We ran r2SCAN on Ag1 Na4 O8 Tl3 [#12] and found that its electron effective mass along the b axis is 1.1 m_0, its effective mass of electrons at an angle of 2° to the crystallographic c axis is 1.9 m_0 and its conduction-band effective mass 2° off the bc-plane normal is 13 m_0.
We ran r²SCAN+U on Co2 F9 Rb3 [#5] and found that its effective electron mass in the a direction is 39 m_0 and its electron effective mass along the b axis is 41 m_0.
When Cr8 Fe1 S16 Zn3 [#160] is calculated with r2SCAN, the in-plane (ab) electron effective mass is 5.1 m_0 and the electron effective mass m$_e$* along the c direction is 7.2 m_0.
When Rb3DyHo2O6 [C2/m] is calculated with r2SCAN, the effective electron mass in the a direction is 0.55 m_0, the electron effective mass along the b axis is 0.55 m_0 and the m$_e$* (⊥ ab) is 0.64 m_0.
We ran r²SCAN+rVV10 on Fr1 Li1 Mn1 S2 [#119] and found that its in-plane (ab) electron effective mass is 1.4 m_0 and its electron effective mass m$_e$* along the c direction is 10 m_0.
We ran r²SCAN+rVV10 on Ac2 In1 K3 S6 [#12] and found that its electron m* at 5° relative to the a axis is 0.51 m_0, its electron effective mass along the b axis is 0.54 m_0 and its conduction-band effective mass at 5° from the normal to the (001) plane is 1.3 m_0.
We ran r2SCAN on H5 Li4 Tc1 [#87] and found that its in-plane (ab) electron effective mass is 6.7 m_0 and its electron effective mass m$_e$* along the c direction is 0.31 m_0.
We ran r²SCAN+U on Ni1 O4 Te1 [#74] and found that its electron effective mass along the b axis is 0.42 m_0, its electron effective mass m$_e$* along the c direction is 0.66 m_0 and its effective electron mass in the a direction is 0.80 m_0.
When Ca1 Cs1 N3 O6 [#146] is calculated with r2SCAN, the in-plane (ab) electron effective mass is 6.2 m_0 and the electron effective mass m$_e$* along the c direction is 7.4 m_0.
When Tl2NbOCl5 [I4mm] is calculated with r²SCAN+rVV10, the in-plane (ab) electron effective mass is 1.1 m_0 and the electron effective mass m$_e$* along the c direction is 7.4 m_0.
When Cu1 Li2 O4 Pt1 [#10] is calculated with r2SCAN, the electron effective mass along the b axis is 4.9 m_0, the effective mass of electrons at an angle of 9° to the crystallographic c axis is 7.2 m_0 and the conduction-band effective mass 9° off the bc-plane normal is 25 m_0.
When C$_8$H$_{16}$Cl$_3$N$_4$S$_2$Sb [#2] is calculated with r²SCAN+rVV10, the electron m* at 3° relative to the a axis is 3.0 m_0, the conduction-band effective mass at 15° to the b direction is 8.4 m_0 and the conduction-band effective mass at 5° from the normal to the (001) plane is 25 m_0.
We ran r²SCAN+rVV10 on CuC$_{10}$N$_2$H$_6$I$_4$Cl$_2$ [#2] and found that its conduction-band effective mass 15° off the bc-plane normal is 4.5 m_0, its electron effective mass m$_e$* at 14° to [011] is 10 m_0 and its electron effective mass m$_e$* at 7° to [01$\bar{1}$] is 23 m_0.
When Cl4 Cs2 F2 V1 [#12] is calculated with r²SCAN+U+rVV10, the effective mass of electrons at an angle of 9° to the crystallographic c axis is 16 m_0 and the conduction-band effective mass 9° off the bc-plane normal is 35 m_0.
When Ac1 Bi1 Ca2 O6 [#146] is calculated with r2SCAN, the in-plane (ab) electron effective mass is 0.68 m_0 and the electron effective mass m$_e$* along the c direction is 0.85 m_0.
We ran r²SCAN+U+rVV10 on Cl6 Cs1 Er1 Mn1 [#149] and found that its in-plane (ab) electron effective mass is 4.3 m_0 and its electron effective mass m$_e$* along the c direction is 22 m_0.
We ran r²SCAN+rVV10 on Cs1 I6 Pb1 Sc1 [#149] and found that its in-plane (ab) electron effective mass is 26 m_0 and its electron effective mass m$_e$* along the c direction is 22 m_0.
When Ag1 Te6 Tl2 U2 [#12] is calculated with r²SCAN+rVV10, the electron m* at 8° relative to the a axis is 0.62 m_0, the electron effective mass along the b axis is 1.5 m_0 and the conduction-band effective mass at 8° from the normal to the (001) plane is 2.6 m_0.
We ran r²SCAN+rVV10 on Ba1 Ca1 K2 Sb2 [#26] and found that its effective electron mass in the a direction is 0.31 m_0, its electron effective mass m$_e$* along the c direction is 0.32 m_0 and its electron effective mass along the b axis is 0.71 m_0.
When Ag1 Pu1 Se1 Te1 [#12] is calculated with r²SCAN+rVV10, the effective electron mass in the a direction is 6.2 m_0 and the electron effective mass along the b axis is 23 m_0.
When As1 S6 Sb3 [#11] is calculated with r²SCAN+rVV10, the electron effective mass along the b axis is 0.15 m_0, the electron effective mass m$_e$* at 7° to [101] is 2.0 m_0 and the electron effective mass m$_e$* at 10° to [10$\bar{1}$] is 4.2 m_0.
When Ga1 O6 Pr1 Te1 [#163] is calculated with r2SCAN, the in-plane (ab) electron effective mass is 0.47 m_0 and the electron effective mass m$_e$* along the c direction is 0.57 m_0.
When Mn1 O1 Se1 [#62] is calculated with r²SCAN+rVV10, the electron effective mass along the b axis is 0.41 m_0, the effective electron mass in the a direction is 2.1 m_0 and the electron effective mass m$_e$* along the c direction is 3.1 m_0.
When Mg1 Mn2 O12 Sb4 [#1] is calculated with r²SCAN+U, the electron effective mass m$_e$* at 2° to [11$\bar{1}$] is 0.70 m_0, the electron effective mass m$_e$* at 9° to [011] is 0.94 m_0 and the electron effective mass m$_e$* at 18° to [1$\bar{1}$0] is 2.3 m_0.
When Rb2 S2 Se1 Sn1 [#12] is calculated with r²SCAN+rVV10, the electron effective mass m$_e$* at 8° to [10$\bar{1}$] is 0.40 m_0, the electron effective mass along the b axis is 0.45 m_0 and the electron effective mass m$_e$* at 15° to [101] is 0.61 m_0.
When UCuPO [P4/nmm] is calculated with r2SCAN, the in-plane (ab) electron effective mass is 1.1 m_0 and the electron effective mass m$_e$* along the c direction is 2.7 m_0.
When beta-CdP2 [P43212] is calculated with r2SCAN, the in-plane (ab) electron effective mass is 0.53 m_0 and the electron effective mass m$_e$* along the c direction is 0.85 m_0.
We ran r²SCAN+U on Cr1 F6 Np1 [#148] and found that its in-plane (ab) electron effective mass is 2.5 m_0 and its electron effective mass m$_e$* along the c direction is 2.4 m_0.
We ran r²SCAN+rVV10 on Ce2 Cl2 Ge1 [#164] and found that its in-plane (ab) electron effective mass is 0.41 m_0 and its electron effective mass m$_e$* along the c direction is 0.79 m_0.
We ran r2SCAN on F2 O1 Ru1 [#14] and found that its conduction-band effective mass at 13° from the normal to the (001) plane is 3.2 m_0, its electron m* at 13° relative to the a axis is 4.6 m_0 and its electron effective mass along the b axis is 12 m_0.
We ran r²SCAN+U on NiTiAsO6 [P-31c] and found that its in-plane (ab) electron effective mass is 4.7 m_0 and its electron effective mass m$_e$* along the c direction is 3.0 m_0.
When MgBeSi2As4 [I-4] is calculated with r2SCAN, the in-plane (ab) electron effective mass is 0.32 m_0 and the electron effective mass m$_e$* along the c direction is 0.72 m_0.